Ag2Zn3F8 (C2/m), Al on Zn's site, site 2a at 0 0 0, in the growth that favours it most
functional: r2SCAN with HSE06 band edges
formation energy with Fermi level at valence band top (charge +1): -1.16 eV
formation energy with Fermi level at valence band top (charge 0): 2.32 eV

KGeO(PO4) (Pna21), O vacancy, site 4a at 0.23 0.55 0.69
functional: DD-RSH-CAM
transition level above valence band (+2/+1): 4.94 eV
transition level below conduction band (+2/+1): 3.32 eV
transition level above valence band (+1/0): 5.01 eV
transition level below conduction band (+1/0): 3.25 eV
transition level above valence band (0/-1): 5.99 eV
transition level below conduction band (0/-1): 2.27 eV

orthorhombic AsS (Pbcn, no. 60), bromine-for-sulfur substitution, Wyckoff 8d, x = 0.13, y = 0.12, z = 0.45
functional: HSE06
transition level above valence band (+1/0): 1.05 eV
transition level below conduction band (+1/0): 0.15 eV

rhombohedral Y2ScInS6 (R3, no. 146), nitrogen-for-sulfur substitution, Wyckoff site 9b, x = 0.04, y = 0.68, z = 0.27
functional: r2SCAN with HSE06 band edges
remark: further charges may be stable
transition level above valence band (+3/+1): 0.58 eV
transition level below conduction band (+3/+1): 2.07 eV
transition level above valence band (+1/-1): 1.02 eV
transition level below conduction band (+1/-1): 1.63 eV